Computed values

Task: estimate the r2SCAN+rVV10 with HSE06 band edges result for La on Ca's site in Ba2CaBi2 (space group Cmc21).
Answer: transition level above valence band (+1/0) 1.34 eV and transition level below conduction band (+1/0) 0.02 eV

Task: estimate the r2SCAN+rVV10 result for 2H-VS2 (space group P63/mmc).
Answer: formation energy -1.05 eV per atom

Task: estimate the hybrid DFT (HSE06) result for an Al-on-Ti substitution next to an Y-on-Ti substitution in anatase titanium dioxide (space group I4<sub>1</sub>/amd) (remark: the host may rearrange around Y_Ti(+1)).
Answer: binding energy (positive if they attract) (Al_Ti(-1) + Y_Ti(+1) → Al_Ti–Y_Ti(0)) 0.76 eV

Task: estimate the DFT (r2SCAN) result for M-LiTa<sub>3</sub>O<sub>8</sub>.
Answer: nearest neighbours (Ta–O) 1.86 Å and nearest neighbours (Li–O) 2.09 Å

Q: What does r2SCAN with HSE06 band edges give for a N-on-O substitution in orthorhombic bismuth metasilicate (space group Cmc2<sub>1</sub>) (site 4a at 0 0.48 0.7, in the growth that favours it most)?
A: The formation energy with Fermi level in mid gap is 3.00 eV.

Q: What does r2SCAN with HSE06 band edges give for interstitial H in TaRuAs (space group F-43m) (in the growth that favours it most)?
A: The formation energy with Fermi level in mid gap is 1.61 eV.

Q: What does DFT (r2SCAN) give for the orthorhombic BaSi<sub>6</sub>ON<sub>8</sub>(010) surface (space group Imm2) (outermost layer 2 N, subsurface N, from the bulk band edges)?
A: The ionization energy is 6.19 eV.

Q: What does r2SCAN+rVV10 with HSE06 band edges give for a Zn vacancy in orthorhombic MgZnSe<sub>2</sub> (space group Pmn2<sub>1</sub>)?
A: The transition level above valence band (-1/-2) is 1.55 eV and the transition level below conduction band (-1/-2) is 1.46 eV.

Task: estimate the r2SCAN+rVV10 result for the (012) surface of C4H8Li2O8 (space group P-1) (ending in CHO2 over LiC2H3O, from the bulk band edges).
Answer: ionization energy 7.29 eV

Q: What does r2SCAN with HSE06 band edges give for a N-on-O substitution in α-lithium oxide?
A: The emission width at 300 K (electron capture at charge 0) is 0.71 eV.

Q: What does hybrid DFT (HSE06) give for the cubic Ga<sub>3</sub>AlSb<sub>4</sub>(210) surface (space group P-43m) (outermost layer a half layer of Sb, subsurface GaAl, from the bulk band edges)?
A: The ionization energy is 4.74 eV.

Q: What does hybrid DFT (HSE06) give for the (111) surface of Sr2NiTeO6 (space group Fm-3m) (ending in half a plane of Ni over SrO3, from the bulk band edges)?
A: The ionization energy is 5.77 eV.